Computed values

Calculations on a free-standing θ-Al2O3(001) slab (C2/m) with 6 cation layers (indexed on a 11.8 × 2.9 × 5.6 Å cell, 2×1 cell, with 2 HCl taken up on each face per 34 Å² cell) with r2SCAN+rVV10 (remark: not checked against measurements) yield an effective co-ordination number of cation layer 1, counting inwards from each face and averaging the two of 4.9, an effective co-ordination number of cation layer 2, counting inwards from each face and averaging the two of 4.9 and an effective co-ordination number of cation layer 3, counting inwards from each face and averaging the two of 4.9.

Calculations on a C atom (bonded to 2 H, O and C) of gaseous 1-methoxy-2-methyl-2-propanol (Hmmp) (isolated molecule) with RPBE ΔSCF on r2SCAN+rVV10 geometries yield a C 1s core ionization energy (vacuum-level reference, calibrated using one measured peak) of 291.82 eV and a XPS chemical shift of C 1s vs. C bonded to 4 H in CH4(g) of 0.97 eV.

With BEEF-vdW on rev-vdW-DF2 geometries, we obtain for an ordered monolayer of the phosphonic acid C11H25O4P (R-PO(OH)2 → RPO3H* + H*, R = 11-hydroxyundecyl, H* on a surface anion) on bare m-WO3(001) surface (remark: this kind of calculation missed its lab check; at one density or more, protons moved, so the layer isn't quite the equation's product) a packing density with the lower energy per molecule (1.84 vs. 3.69) of 1.84 molecules/nm².

With HSE06 on r2SCAN+rVV10 geometries, we obtain for wurtzite Ga0.75Sc0.25N with B on 8.33% of the cation sites (stress-free, one quasi-random Ga32Sc12B4N48 cell, lowest unconstrained path found for polarization reversal in 48 formula units) (remark: not checked against measurements) a ferroelectric switching barrier of 75.0 meV per formula unit.

With detailed balance with unit sticking on rev-vdW-DF2, we obtain for SiI3CH3(ads) on HfSi(210) (Si-term., b < c < a) (remark: this method missed its lab check on binding energies; an adsorbate has partly split; some starts fell apart, so it may be short-lived) a log10 of the desorption rate constant in s⁻¹ at 200 °C of -7.8, a log10 of the desorption rate constant in s⁻¹ at 300 °C of -3.5 and a log10 of the desorption rate constant in s⁻¹ at 400 °C of -0.5.

Calculations on an isolated Ne⁰–Os⁰ atom pair (lowest electronic state found, spin-unrestricted) with scalar-relativistic r2SCAN yield a mean-square total spin ⟨S²⟩ at a distance of 0.25 Å of 0.00, a mean-square total spin ⟨S²⟩ at a distance of 0.3 Å of 2.01, a mean-square total spin ⟨S²⟩ at a distance of 0.35 Å of 2.01, a mean-square total spin ⟨S²⟩ at a distance of 0.4 Å of 2.01, a mean-square total spin ⟨S²⟩ at a distance of 0.45 Å of 2.02 and a mean-square total spin ⟨S²⟩ at a distance of 0.5 Å of 2.02.

Calculations on the transition state of the gas-phase protolysis Rh(C2H4)2Cp + CH3OH → Rh(C2H4)2(CH3O) + CpH (singlet path) with ωB97X-D3(BJ) yield an interatomic distance R(Rh-C) of the cleaving bond of 2.40 Å, a Mayer bond order of the breaking Rh–C bond of 0.59, an interatomic distance R(H-O) of the cleaving bond of 1.42 Å, a Mayer bond order of the breaking H–O bond of 0.22, a r(Rh–O) for the bond being formed of 2.02 Å and a forming-bond Rh-O Mayer BO of 0.41.

Calculations on an extra Ti atom at an interstitial site inside free-standing monolayer InSe with HSE06 (remark: the same atoms are lower as another defect; not checked against measurements) yield a charge-neutral formation energy, hcp Ti reference of 1.83 eV.

With rev-vdW-DF2, we obtain for a vdW heterojunction of 1L ZrSe2 on 1L GaSe with antiparallel AbbA-CbA stacking order (sites lettered from the bottom, anions in capitals, strained to a common lattice) (remark: not checked against measurements; sensitive to the choice of valence shells) an energy with respect to the AbbA BaC stacking configuration of -23.11 meV per unit cell and a spacing of the atomic planes bounding the van der Waals gap of 3.040 Å.

Calculations on O trapped at a vacancy of N in TaN (P-62m) (O next to 5 Ta, including the vacancy's formation, O taken from H2O with release of H2, removed N referred to the pure element) with RPBE on rescaled r2SCAN geometries (remark: not checked against measurements) yield a dissolution energy neglecting zero-point vibrations of 1.81 eV and an E_sol incl. r2SCAN ZPE of 1.61 eV.

Calculations on the reaction Mo(CO)3(PF3)(g) + e⁻ → Mo(CO)3⁺(g) + PF3⁻(g) + e⁻ with r2SCAN-D4//ωB97X-D3(BJ) (remark: not checked against measurements) yield an Eth (thermochemical, 0 K) of 9.85 eV.

With r2SCAN on PBEsol geometries, we obtain for randomly distributed H_N substitutional defects in W2N (I41/amd, no. 141) (3.1 per 100 lattice sites, or 9% of the N sites) a density of states at the Fermi level of 0.48 states/(eV atom).

With DD-r2SCAN, we obtain for a C-on-O substitution in alpha-quartz SiO2 (P3221, no. 154) (in its lowest form at each charge) (remark: not checked against measurements) a defect relaxation volume in charge state -1 at EF = E_VBM of 10.4 Å³ and a defect relaxation volume in charge state -1 at EF = E_CBM of -10.3 Å³.

With RPBE//r2SCAN+rVV10, we obtain for the reaction Cu* + Cl* + CH3COOH(g) → Cu(CH3COO)* + HCl(g) at a top Cu atom (originally bonded to 3 Cl) on CuCl(110) (1.60 nm² cell) (remark: not checked against measurements; the whole slab distorted, so it may not be the real surface) a reaction energy of the ligand's uptake of 0.91 eV.

With r²SCAN, we obtain for As on F's site in α-AlF3 (R-3c) a shortest As–F bond length, q = +4 of 1.75 Å, an off-centre displacement of the As atom at charge +4 of 1.16 Å, a shortest As–F bond length, q = +3 of 1.80 Å, an off-centre displacement of the As atom at charge +3 of 1.12 Å, a shortest As–F bond length, q = +2 of 2.26 Å and an off-centre displacement of the As atom at charge +2 of 1.30 Å.

Calculations on Cu2MgY2 (P4/mbm, no. 127) (r2SCAN structure) with LAK + Boltzmann transport with a constant relaxation time (remark: the same calculation in r2SCAN missed its lab check on Hall coefficients for a constant mean free path; the mean Hall coefficient's sign depends on the scattering that is assumed) yield an ordinary Hall coefficient R0 at 295 K in a weak field parallel to a (negative for electron-like carriers) of 0.178 ×10⁻¹⁰ m³/C, an ordinary weak-field Hall coefficient at 295 K with the field along the c axis (negative for electron-like carriers) of 0.780 ×10⁻¹⁰ m³/C and a low-field ordinary Hall constant at 295 K, averaged over field directions (positive if hole-like) of 0.379 ×10⁻¹⁰ m³/C.